Calculated properties

[r²SCAN + spin-orbit coupling] Ba2(CO3)F2 in #60: valence spin splitting = 0.00 meV, valence spin splitting coefficient α = 0.00 eV Å, conduction spin splitting = 0.00 meV, conduction spin splitting coefficient α = 0.00 eV Å
[DFT (r2SCAN)] CaLaIr4Si4 in #123: field gradient Vzz (Ca) = -1.73 ×10²¹ V/m², field gradient's asymmetry (Ca) = 0.00, quadrupole coupling size (Ca) = 1.70 MHz, highest NQR line (Ca) = 0.365 MHz, field gradient Vzz (La) = -9.52 ×10²¹ V/m², field gradient's asymmetry (La) = 0.00